Calculated properties

| Compound | Case | Functional | Remark | Decimal log of the ratio of uptake rates on TaN(100) and on Si3N4 at 250 °C | Decimal log of the ratio of uptake rates on TaN(100) and on Si3N4 at 400 °C | Decimal log of the ratio of uptake rates on TaN(100) and on Si3N4 at 550 °C |
|---|---|---|---|---|---|---|
| bare cubic TaN(100), distorted versus amorphous Si3N4 with 4.3 NH2 and 4.3 NH per nm² | initial uptake of MoF6 with no inhibitor, p_precursor = 10 Pa | transition-state theory on rev-vdW-DF2//r2SCAN+rVV10 (no better than guessing on published processes) | this method missed its lab check on sticking probabilities; first steps on ideal surfaces, not a film's selectivity; one patch of a glass that a learned potential made; the slab has a lower form; this approach missed its lab check on selectivity; uptake on TaN(100) may be too high | 2.2 | 2.9 | 3.3 |